Calculated properties

| compound | space group | case | method | remark | result |
|---|---|---|---|---|---|
| TiYGe (1 0 0) | I4/mmm, tetragonal | t_film = 4.0 Å | DFT-HSE06 | doubtful: it includes the strain energy of another functional's geometry | surface energy 1.57 J/m² |
| FeTa5 | P4/mmm, tetragonal | - | DFT-r2SCAN | - | density of states within about 0.2 eV of the Fermi level 0.853 states/eV per atom; spin polarisation near the Fermi level 6.54 %; largest spin moment on one atom 1.706 μB |
| LaNiGa | P63/mmc | - | MS0 | doubtful: it includes the strain energy of another functional's geometry | energy of formation -0.51 eV per atom |
| NiPt2Ir3 | P-1, triclinic | - | MS0 | - | density of states within about 0.4 eV of the Fermi level 1.185 states/eV per atom |